Calculated properties

amorphous SiO₂ surface with an OH density of 4.1 nm⁻², reaction O-H* + Hf(NMe2)4 → O-Hf(NMe2)3* + HNMe2 (Hf(NMe2)4 = tetrakis(dimethylamido)hafnium) at a full inhibitor layer of butyl(dimethylamino)dimethylsilane (bound by SiMe2(nBu)(NMe2) + H* → SiC6H15* + C2H7N; 2.1 per nm²), less one molecule per cell,, 1.45 nm² surface unit cell
functional: r²SCAN+rVV10
remark: not checked against measurements; from a constrained structure, not a true saddle; one patch of a glass that a learned potential made; the slab has a lower form
transition-state energy relative to the separated reactants: -1.02 eV
energy barrier with respect to the adsorbed state: 0.10 eV

amorphous Ta₂O₅ surface with an OH density of 4.7 nm⁻², reaction [C5H7O2]* + Ru(EtCp)2 → EtCp* + [C5H7O2]Ru(EtCp)* (Ru(EtCp)2 = bis(ethylcyclopentadienyl)ruthenium) at a full inhibitor layer of acetylacetone (enol) (bound by Hacac + OH* → C5H7O2* + H2O; 3.1 per nm²), less one molecule per cell,, 1.27 nm² surface unit cell
functional: r²SCAN+rVV10
remark: not checked against measurements; one patch of a glass that a learned potential made; the slab has a lower form
reaction energy before product desorption, relative to the separated reactants: 1.91 eV

gaseous SbOBr, name: bromooxoantimony
functional: binary-encounter-Bethe (BEB) theory on Hartree-Fock orbitals with an ωB97M-V threshold
remark: not checked against measurements
rate coefficient for ionization by electron impact (Maxwell–Boltzmann distribution, k_BT_e = 2 eV): 2.5e-16 m³/s
rate coefficient for ionization by electron impact (Maxwell–Boltzmann distribution, k_BT_e = 3 eV): 2.1e-15 m³/s
rate coefficient for ionization by electron impact (Maxwell–Boltzmann distribution, k_BT_e = 5 eV): 1.4e-14 m³/s
rate coefficient for ionization by electron impact (Maxwell–Boltzmann distribution, k_BT_e = 10 eV): 6.9e-14 m³/s

sapphire (Al₂O₃), substitutional Gd impurity at the Al site, neutral, defect concentration 1 × 10²⁰ cm⁻³
functional: PBEsol (partly with r²SCAN force constants) + T-matrix and Boltzmann transport
remark: the same calculation in r2SCAN missed its lab check
mean phonon-defect scattering rate at 2 THz (mass perturbation only): 3.1 ns⁻¹
mean phonon-defect scattering rate at 3 THz (mass perturbation only): 41 ns⁻¹
mean phonon-defect scattering rate at 4 THz (mass perturbation only): 440 ns⁻¹
mean phonon-defect scattering rate at 6 THz (mass perturbation only): 88 ns⁻¹
mean phonon-defect scattering rate at 8 THz (mass perturbation only): 68 ns⁻¹
mean phonon-defect scattering rate at 12 THz (mass perturbation only): 39 ns⁻¹

gas-phase reaction PdF2 → PdF + F
functional: PBE0-D3(BJ)
remark: not checked against measurements; spin-orbit coupling is treated only roughly; a ground state's spin is unsure
ΔH_diss(298 K) of the bond: 294.4 kJ mol⁻¹
ΔS_rxn at 298 K and 1 bar: 131 J/(mol K)

polar o-ZrO₂ with 6.25% of the cations replaced by Er and 1.56% of the O sites left vacant as compensation, film orientation (001), biaxial strain 0%, alloy model: one Zr₃₀Er₂O₆₃ SQS, domain state: single, tensor axes: 1 = long axis, 3 = P direction from the fluorite reference
functional: r²SCAN
remark: not checked against measurements
elastic tensor component C44: 80 GPa
elastic tensor component C55: 72 GPa
elastic tensor component C66: 107 GPa

an adlayer of atomic Cl on W(110), 1.14 nm² cell
functional: rev-vdW-DF2
remark: at best metastable in rev-vdW-DF2; lies above a mixture of thinner and denser layers in rev-vdW-DF2
eΦ at an adsorbate coverage of 13.2 per nm²: 5.38 eV
q_Bader per adsorbate (average, 13.2 nm⁻²): -0.49 e

the gas-phase dissociation HfCl4(PH3) → HfCl4 + PH3
functional: r²SCAN-D4//ωB97X-D3(BJ)
remark: not checked against measurements
BDE(0 K): 0.39 eV

L12 Rh₃V
functional: PBEsol + Boltzmann transport
remark: the same calculation in r2SCAN missed its lab check
ρ_ph(295 K): 10.2 μΩ·cm
ρ_ph(373 K): 13.1 μΩ·cm
ρ_ph(673 K): 24.2 μΩ·cm

amorphous multicomponent oxide with In, Ga and Zn cations in a mole ratio of 2:3:1, O atom (bonded to 1 In, 1 Ga and 1 Zn; 3.52 Å from the defect) at an O vacancy holding one H (charge +1; as H on metal; the missing O was bonded to 2 In and 1 Ga; nearest metals Ga at 1.7 Å, In at 2.1 Å, In at 3.3 Å, In at 3.5 Å and Ga at 3.6 Å)
functional: HSE06 on r²SCAN geometries
remark: such values missed their lab check; a learned potential made the glass
C_Q(¹⁷O): 5.27 MHz

gas-phase reaction Nb(NtBu)Me3 → Nb(NtBu)Me2 + Me
functional: ωB97M(2)//PBE0-D3(BJ)
remark: not checked against measurements
ΔH_diss(298 K) of the bond: 308.6 kJ mol⁻¹

bare Ru(0001), N atom (in C6H18N3Sn; bonded to 2 C and Sn, and to Ru of the surface; one of 2 alike) of reacted Sn(NMe2)4 (split into C6H18N3Sn (on Ru) and C2H6N (on Ru)), coverage 0.99 per nm²
functional: RPBE ΔSCF on r²SCAN+rVV10 geometries
remark: not checked against measurements; other products may be lower
vacuum-referenced N 1s binding-energy shift (using the adsorbate-free surface work function) relative to N bonded to 2 C and Sn in gaseous Sn(NMe2)4: -0.04 eV

a-InGaZnO₄ obtained at a quenching rate of 3 K ps⁻¹, Zn atom (neighbours O at 1.93, 1.95 and 2.03 Å; H at 1.65 Å; nearest metal Zn at 2.54 Å; 1.65 Å from the defect) at an O vacancy holding two H (charge 0; as two H on metals; the missing O was bonded to 1 In, 1 Ga and 1 Zn; nearest metals Zn at 2.1 Å, In at 2.1 Å, Zn at 2.7 Å, Ga at 3.0 Å and Ga at 3.1 Å)
functional: LAK on r²SCAN geometries
remark: such values missed their lab check; a learned potential made the glass
⁶⁷Zn quadrupolar coupling constant C_Q: -14.1 MHz
EFG asymmetry parameter η: 0.69

tetragonal rutile O₂Sn, In–vacancy defect pair (In_Sn–v_O), lowest formation energy configuration for each q
functional: r²SCAN
remark: not checked against measurements
relaxation volume for q = +1, E_F at the VBM: 3.9 Å³
relaxation volume of the defect with charge +1, electron chemical potential at the CBM: 12.4 Å³
strain derivative of the defect formation energy, dE_f/dε, for biaxial tension in the (001) plane, q = +1, E_F at the VBM: -28 meV/%
formation energy strain slope, uniaxial tension ∥ [100], q = +1, E_F − E_VBM = 0: -6 meV/%

PdSi in Pnma, no. 62, slip by [010] on (101), interplanar spacing at the slip plane 1.55 Å, lattice parameters b < a < c
functional: PBEsol on r²SCAN geometries
remark: not checked against measurements
unstable stacking fault energy γ_usf with relaxation only normal to the slip plane: 1133 mJ/m²

amorphous TiO₂ surface with an OH density of 4.1 nm⁻², reaction butanal → butanal* (bound by its C and its O), 1.46 nm² surface unit cell
functional: optB88-vdW//r²SCAN+rVV10
remark: r2SCAN+rVV10 missed its lab check on barriers; one patch of a glass that a learned potential made
energy barrier with respect to the adsorbed state: 0.51 eV
transition-state energy relative to the separated reactants: -0.73 eV